Calculated properties

RPBE-D3(0) on r2SCAN+rVV10 geometries predicts that one Se atom on free-standing monolayer 1H-WS2 with one S vacancy in the upper face (remark: r2SCAN+rVV10 missed the one such barrier measured; bonds of the sheet break open; the guest pulls one of the sheet's atoms from its place; partly strain, at r2SCAN+rVV10's lattice constant) has an energy at the transition state for passing through, with respect to adsorption on the pristine sheet of 4.50 eV.

rev-vdW-DF2 on r2SCAN+rVV10 geometries gives one Al atom on free-standing monolayer 1T-ZrS2 with two S vacancies, one in each face and as close as they can be (remark: the same calculation in r2SCAN+rVV10 missed its lab check; the empty opening is metastable) an energy of the lowest-energy site referenced to the adatom on the pristine sheet of 0.00 eV and a relative energy of the pass-through transition state (zero: adatom on pristine sheet) of 0.84 eV.

RPBE-D3(0) on r2SCAN+rVV10 geometries gives one Si atom on free-standing graphene with a V2 defect (remark: r2SCAN+rVV10 missed the one such barrier measured; partly strain, at r2SCAN+rVV10's lattice constant) an energy at the transition state for passing through, with respect to adsorption on the pristine sheet of -1.73 eV.

RPBE on r2SCAN+rVV10 geometries predicts that one Ag atom on free-standing monolayer 1H-MoS2 with one S vacancy in the upper face, at 2% biaxial tension (remark: the same calculation in r2SCAN+rVV10 missed its lab check) has an energy of the lowest-energy site referenced to the adatom on the pristine sheet of -1.58 eV.

rev-vdW-DF2 on r2SCAN+rVV10 geometries predicts that one Ti atom on a free-standing octahedral (1T) ZrS2 monolayer missing one S atom from the upper face and a nearest S atom from the lower face (remark: the same calculation in r2SCAN+rVV10 missed its lab check; includes a lasting relaxation of the sheet; the empty opening is metastable) has a relative energy of the pass-through transition state (zero: adatom on pristine sheet) of 1.20 eV.